DFT results

CsSiTe3 (Cc); r2SCAN+rVV10; Cs 5p orbital occupancy per atom 6.0; normalized first moment of the occupied Cs 5p projected density of states about the VBM -8.46 eV; Si 3p orbital occupancy per atom 2.5; Te 5s orbital occupancy per atom 1.8; normalized first moment of the occupied Te 5s projected density of states about the VBM -10.53 eV; Te 5p orbital occupancy per atom 4.4
HgZnTe2 (R3m); r2SCAN+rVV10; Hg 5d orbital occupancy per atom 10; normalized first moment of the occupied Hg 5d projected density of states about the VBM -7.10 eV; Zn 3d orbital occupancy per atom 10; normalized first moment of the occupied Zn 3d projected density of states about the VBM -7.29 eV; Te 5s orbital occupancy per atom 1.9; normalized first moment of the occupied Te 5s projected density of states about the VBM -11.45 eV
LaFeAl11 (C2/m); r2SCAN; La 5d orbital occupancy per atom 2.5; occupied La 5d band center relative to the Fermi level -2.71 eV; La 4f orbital occupancy per atom 0.2; occupied La 4f band center relative to the Fermi level -1.29 eV; Fe 3d orbital occupancy per atom 7.0; occupied Fe 3d band center relative to the Fermi level -2.21 eV
Fe2WO6 (Pnnm); r2SCAN+U; Fe 3d orbital occupancy per atom 5.6; normalized first moment of the occupied Fe 3d projected density of states about the VBM -5.65 eV; W 5d orbital occupancy per atom 2.9; normalized first moment of the occupied W 5d projected density of states about the VBM -4.60 eV; O 2p orbital occupancy per atom 5.0; normalized first moment of the occupied O 2p projected density of states about the VBM -2.76 eV
YScCu2Ga2 (P-3m1); r2SCAN; Ga 4s orbital occupancy per atom 1.3; occupied Ga 4s band center relative to the Fermi level -6.61 eV; Ga 4p orbital occupancy per atom 2.8; occupied Ga 4p band center relative to the Fermi level -2.25 eV
C9H19O4PSi (P21); r2SCAN+rVV10; H 1s orbital occupancy per atom 0.7; normalized first moment of the occupied H 1s projected density of states about the VBM -5.03 eV; Si 3p orbital occupancy per atom 1.9; normalized first moment of the occupied Si 3p projected density of states about the VBM -4.00 eV; C 2p orbital occupancy per atom 3.2; normalized first moment of the occupied C 2p projected density of states about the VBM -3.78 eV
CePdGeH (P4/nmm); r2SCAN; Ce 5d orbital occupancy per atom 2.1; occupied Ce 5d band center relative to the Fermi level -2.94 eV; Ce 4f orbital occupancy per atom 1.1; occupied Ce 4f band center relative to the Fermi level -0.40 eV; Pd 4d orbital occupancy per atom 9.2; occupied Pd 4d band center relative to the Fermi level -3.51 eV
K6IBr5 (C2/m); r2SCAN+rVV10; K 3p orbital occupancy per atom 6.0; normalized first moment of the occupied K 3p projected density of states about the VBM -11.76 eV; I 5p orbital occupancy per atom 5.7; normalized first moment of the occupied I 5p projected density of states about the VBM -0.23 eV; Br 4p orbital occupancy per atom 5.8; normalized first moment of the occupied Br 4p projected density of states about the VBM -0.78 eV
Nb2MnGa3 (R-3m); r2SCAN; Ga 4p orbital occupancy per atom 2.4; occupied Ga 4p band center relative to the Fermi level -4.08 eV
Ba2Pt6AlSi (R-3m); r2SCAN; Si 3p orbital occupancy per atom 3.0; occupied Si 3p band center relative to the Fermi level -4.25 eV
Y3Ag (Immm); r2SCAN; Y 4d orbital occupancy per atom 2.1; occupied Y 4d band center relative to the Fermi level -1.06 eV; Ag 4d orbital occupancy per atom 9.7; occupied Ag 4d band center relative to the Fermi level -5.13 eV
Pb (Im-3m); r2SCAN; Pb 6s orbital occupancy per atom 1.8; occupied Pb 6s band center relative to the Fermi level -8.24 eV; Pb 6p orbital occupancy per atom 2.1; occupied Pb 6p band center relative to the Fermi level -2.70 eV